{"formula": "SnKAs", "case": "film with its surfaces parallel to the (10-10) planes, thickness ~7 Å, P replacing the outermost As atoms", "xc": "DFT-PBEsol", "mean NN distance [angstrom]": 2.801, "geometric thickness (center to center of the outermost atoms) [angstrom]": 6.145, "first-neighbor distance from a substitutional site to the film's host atoms [angstrom]": 2.600}
{"formula": "NiPtV", "sg": "Imm2", "case": "(100) slab, d_slab = 6.6 Å", "xc": "DFT-PBEsol", "mean NN distance [angstrom]": 2.462, "geometric slab thickness excluding atomic radii [angstrom]": 5.249, "minimum nearest-neighbour distance [angstrom]": 2.410}
{"formula": "V2CSi", "sg": "R-3m", "case": "(11-20) slab, d_slab = 4.3 Å", "xc": "DFT (r2SCAN)", "mean NN distance [angstrom]": 2.062, "geometric slab thickness excluding atomic radii [angstrom]": 2.940, "minimum nearest-neighbour distance [angstrom]": 1.945}
{"formula": "fcc Zr", "case": "(001) slab, d_slab = 4.5 Å", "xc": "DFT (r2SCAN)", "mean NN distance [angstrom]": 3.022, "geometric slab thickness excluding atomic radii [angstrom]": 1.997, "minimum nearest-neighbour distance [angstrom]": 3.022}
{"formula": "B3 TiC", "case": "(110) slab, d_slab = 6.7 Å", "xc": "DFT-PBEsol", "mean NN distance [angstrom]": 1.965, "geometric slab thickness excluding atomic radii [angstrom]": 4.822, "minimum nearest-neighbour distance [angstrom]": 1.956}
{"formula": "ZnSiO3", "sg": "C2/m", "case": "(100) slab, d_slab = 5.0 Å", "xc": "DFT-PBE", "mean NN distance [angstrom]": 1.775, "geometric slab thickness excluding atomic radii [angstrom]": 3.024, "minimum nearest-neighbour distance [angstrom]": 1.712}
{"formula": "CuLi2O2", "sg": "Immm", "case": "(010) slab, d_slab = 5.5 Å", "xc": "DFT-PBEsol", "mean NN distance [angstrom]": 1.904, "geometric slab thickness excluding atomic radii [angstrom]": 3.812, "minimum nearest-neighbour distance [angstrom]": 1.874}
{"formula": "MoCo2B4", "sg": "Immm", "case": "(001) surface, 18.5 Å film", "xc": "DFT-PBEsol", "mean NN distance [angstrom]": 1.922, "geometric slab thickness excluding atomic radii [angstrom]": 16.75, "minimum nearest-neighbour distance [angstrom]": 1.780}
{"formula": "GeSe2", "sg": "I-42d", "case": "(110) slab, d_slab = 12.8 Å", "xc": "DFT-PBE", "mean NN distance [angstrom]": 2.346, "geometric slab thickness excluding atomic radii [angstrom]": 12.93, "minimum nearest-neighbour distance [angstrom]": 2.179}
{"formula": "Al2PAs", "sg": "P3m1", "case": "(11-20) slab, d_slab = 4.0 Å", "xc": "DFT-PBE", "mean NN distance [angstrom]": 2.340, "geometric slab thickness excluding atomic radii [angstrom]": 2.555, "minimum nearest-neighbour distance [angstrom]": 2.309}
{"formula": "In2PSb", "sg": "P3m1", "case": "(11-20) slab, d_slab = 17.8 Å", "xc": "DFT-PBE", "mean NN distance [angstrom]": 2.644, "geometric slab thickness excluding atomic radii [angstrom]": 16.66, "minimum nearest-neighbour distance [angstrom]": 2.527}
{"formula": "InBr", "sg": "Cmcm", "case": "2D slab, 1-layer", "xc": "rev-vdW-DF2", "mean NN distance [angstrom]": 3.016, "geometric thickness (center to center of the outermost atoms) [angstrom]": 3.569, "a [angstrom]": 4.562}